Computed values

Within HISS, Ti₃WNi₂ (space group P4/mmm) is found to have a theoretical Eg of 0.00 eV.
NaAg₃HfSe₄ (space group P4̄3m) was studied in HISS, where its theoretical Eg equals 2.45 eV.
Within LDA, Cs3RbNa4Se2Te2 (space group I4mm) is found to have a theoretical Eg of 1.72 eV.
Within HSE06, Zr₂GeSiO₈ (space group C2/m) is found to have a theoretical Eg of 2.98 eV.
Cs₂Sr₂PBi (space group P4mm) was studied in HSE12, where its theoretical Eg equals 1.72 eV.
Within HSE06, CdHg5Se2Te4 (space group Cm) is found to have a theoretical Eg of 0.00 eV.
Within HSE06, CuInAl₃GaSe₈ (space group R3m) is found to have a theoretical Eg of 0.96 eV.
Within r²SCAN, DyIrSi3 (space group I4mm) is found to have a theoretical Eg of 0.00 eV.
Within HSE06, BaIn₄Ge₂Si (space group P4/mmm) (fixed BaMg₄Ge₂Si cell) is found to have a theoretical Eg of 0.00 eV.
Within HSE06, Ca2FeO3 (space group Immm) (on the lattice of Sr2FeO3) (remark: doubtful) is found to have a theoretical Eg of 2.18 eV.
Within HSE06, Cs₂SnS₂O₈ (space group R3̄m) is found to have a theoretical Eg of 5.18 eV.
Within HSE12, Si₄CGe₃ (space group P4̄m2) (remark: doubtful) is found to have a theoretical Eg of 0.22 eV.
Au₃Sn₆BiSb₂ (space group C2/m) (+0.75% [001] uniaxial strain) was studied in MVS, where its theoretical Eg equals 0.00 eV.
Ge2As2Te5 (space group P-3m1) (-2.25% uniaxial strain along [11-20]) was studied in vdW-DF-cx (remark: doubtful: the gap is so narrow that the bands may be crossed or inverted), where its theoretical Eg equals 0.12 eV.
SrVF₆ (space group R3̄m) (fixed BaVF₆ cell) was studied in HSE06, where its theoretical Eg equals 3.28 eV.
Within PBEsol, SrF₂ (space group P6̄2m) (fixed BaF₂ cell) is found to have a theoretical Eg of 5.88 eV.
Within r²SCANh, RbTaF₆ (space group Fm3̄m) (+3% strain along [111], no Poisson relaxation) is found to have a theoretical Eg of 8.28 eV.
Within ωB97X, Cd₂HgZn₃Se₆ (space group P3m1) is found to have a theoretical Eg of 5.41 eV.
Li₂Mg₂SbAs (space group P4mm) was studied in DD-r²SCANH, where its theoretical Eg equals 1.62 eV.
Hf₂Zr₂S₃Se₅ (space group P3m1) (under biaxial strain of +1.5% in the (0001) plane) was studied in HSE06+D3(BJ), where its theoretical Eg equals 0.98 eV.
Cu3Cd (space group Pm-3m) was studied in PBEsol, where its theoretical Eg equals 0.00 eV.
PtCu₃ (space group Pm3̄m) was studied in HSE06, where its theoretical Eg equals 0.00 eV. In the lab, PtCu3 (Pm-3m) shows a band gap of 0 eV (ordered L1_2, metallic, no gap).
PdCuGa₂ (space group Fm3̄m) was studied in PBEsol+DMFT, where its theoretical Eg equals 0.00 eV.
Within LDA, CaMgIn (space group P4/nmm) (at 3 GPa) is found to have a theoretical Eg of 0.00 eV.
Within v2-sregTM, CaSc₂O₄ (space group Fd3̄m) is found to have a theoretical Eg of 3.94 eV.
Within WC, MgYPdAg (space group F4̄3m) is found to have a theoretical Eg of 0.00 eV.
Within HSE06, TiCuB (space group Cmcm) (-2.25% biaxial strain in the (001) plane, other dimensions held) is found to have a theoretical Eg of 0.00 eV.
Sr₂ZrAlO₆ (space group Fm3̄m) was studied in HISS, where its theoretical Eg equals 0.00 eV.
Ca2RhCuGa (space group Imm2) (at 0.5 GPa) was studied in HSE06, where its theoretical Eg equals 0.00 eV.
Within HSE06, Cs₂HOCl (space group P2₁/m) (fixed Rb₂HOCl cell) is found to have a theoretical Eg of 5.59 eV.
Within HSE06, ScGe₂SbSeS₄ (space group Cm) is found to have a theoretical Eg of 1.64 eV.
Pt₂PdGa (space group P4/mmm) was studied in HSE06, where its theoretical Eg equals 0.00 eV.